Computed values

a free-standing (100) film of 8 cation layers cut from anatase (I41/amd) TiO2, 2×1 cell, with 2 NH3 taken up on each face per 72 Å² cell by LDA on r²SCAN+rVV10 geometries (remark: not checked against measurements; these methods wrongly put other TiO2 phases below rutile) => formation energy from bulk rutile (P42/mnm) and free NH₃ molecules at 0 K 91.9 meV per cation, bulk energy of the corresponding polymorph with respect to rutile (P42/mnm) -35.8 meV per cation